Simulation summary

Crystal & Symmetry & Case & Theory & Result \\
\hline
InAl$_{2}$GaBAs$_{5}$ & Cm, No. 8 & biaxially strained by +3% in the (001) plane & DFT-HSE06 & longest distance from Al to its first shell of neighbours 2.533 Å; strain normal to the (001) plane -2.370 % \\
GaAl5P5As & Cm & at 2 GPa & DFT-r2SCAN & longest distance from Al to its first shell of neighbours 2.417 Å; change in volume -2.162 % \\
Ga$_{2}$Al$_{3}$P$_{3}$As$_{2}$ & Imm2, No. 44 & 2 GPa & DFT-r2SCAN & longest distance from Al to its first shell of neighbours 2.427 Å; change in volume -2.266 % \\
InAl$_{2}$N$_{3}$ & Imm2, No. 44 & - & DFT-r2SCAN & longest distance from Al to its first shell of neighbours 1.916 Å \\